{"formula": "ThRh2As", "sg": "No. 62", "xc": "DFT (r2SCAN)", "ρ [g/cm3]": 11.51, "decomposition energy ΔEd (compound minus competing phases) [meV per atom]": 52, "cohesion energy [eV per atom]": 5.93, "DOS(EF) [per eV per atom]": 0.54}
{"formula": "Mg8Hg23BPS31", "sg": "Cm", "xc": "HSEsol", "ρ [g/cm3]": 6.38, "decomposition energy ΔEd (compound minus competing phases) [meV per atom]": 51}